PBEsol run on Mo2SSe2Te [P3m1], neutral F interstitial, 24-atom cell, from the pure elements (remark: doubtful: it includes the strain energy of another functional's geometry) finished: energy of formation = -0.61 eV
PBEsol run on SnGe [P3m1], neutral Sn-on-Ge antisite (SnGe) (site 1 of 3), 24-atom cell, Ge-rich finished: energy of formation = -0.07 eV
MACE-MPA-0 (machine-learned potential) run on MgRuSn4 [I4/mcm], neutral Ru-on-Mg antisite (RuMg), 24-atom cell, from the pure elements finished: energy of formation = 0.61 eV
r2SCAN run on hexagonal close-packed Mg, neutral Mg self-interstitial (Mg(i)), 36-atom cell, from the pure elements (remark: doubtful: it includes the strain energy of another functional's geometry) finished: energy of formation = 2.58 eV
optB88-vdW run on TaMoSe4 [P-6m2], neutral Se-on-Mo antisite (SeMo), 24-atom cell, from the pure elements (remark: doubtful: it includes the strain energy of another functional's geometry) finished: energy of formation = 4.87 eV
PBE run on TaTi3Si4 [Pmmm], neutral N at an interstitial site (N(i)), 32-atom cell, from the pure elements finished: energy of formation = 0.52 eV
PBE run on GeSi7 [I-42m], neutral Si monovacancy (VSi) (site 3 of 3), 32-atom cell, Ge-rich finished: energy of formation = 3.40 eV
PBEsol run on Na4LiF5 [R-3m], neutral Li-on-Na antisite (LiNa) (site 2 of 2), 30-atom cell, from the pure elements finished: energy of formation = -0.35 eV